First-principles data

We ran RPBE on rescaled r2SCAN geometries on B trapped at a vacancy in W (Pm-3n) (the lowest of the inequivalent W sites, B next to 8 W, including the vacancy's formation, B taken from B2H6 with release of H2) (remark: not checked against measurements) and found that its solution energy without ZPE correction is 2.43 eV and its solution energy including r2SCAN zero-point energy is 2.07 eV. When CH3O adsorbed on (321)-oriented Mo precovered with ethylbenzene at 1.2 × 10¹⁴ molecules/cm² (1.67 nm² cell, PhEt: ethylbenzene) is calculated with r2SCAN+rVV10//rev-vdW-DF2 (remark: the same calculation in rev-vdW-DF2 missed its lab check on clean surfaces), the ΔEf (vs. CH4(g), H2O(g), H2(g)) is -0.86 eV.